Simulation summary

monoclinic ordered In0.5Al1.5O3 (space group Cm) was studied in DFT (PBE), where its hole mass (harmonic mean over directions) equals 2.843 m_e.